## Al2B2N2AsP (space group P-6m2, no. 187), +2.4% shear deformation between [11-20] and [0001]
PBE+D3(BJ) results
remark: without LO-TO splitting
highest phonon wavenumber at q = 0 (without LO–TO splitting): 1011 cm⁻¹

## Ga3TeSeS, free-standing 2D crystal, strained +0.75% along both in-plane axes
r²SCAN results
electron effective mass: 0.21 m0

## Ca2SiO4 (space group P-3m1, no. 164)
r²SCAN+rVV10 results
remark: doubtful: it includes the strain energy of another functional's geometry
total-energy difference E − E_Pnma: 120.0 meV/atom

## ordered LuGa0.5Al0.5O3 (space group Cm, no. 8)
PBE results
electron effective mass: 0.38 m0

## CsCuCl2 (space group Cmcm)
PBEsol results
electron effective mass: 0.34 m0

## ordered WSe1.5Te0.5 (space group P3m1, no. 156)
MS2 results
electron effective mass: 0.45 m0

## AlTaO4 (space group Cmc21, no. 36), under uniaxial strain of -1.5% in the [001] direction
PET-OMat-S (machine-learned potential) results
strain energy per atom: 0.852 meV/atom
σ (uniaxial, tension positive): -1.637 GPa

## TiTaAl2 (space group Pmmm, no. 47)
PBE results
shear sound speed (polycrystalline): 3.119 km s⁻¹
elastic Debye temperature θD: 406.4 K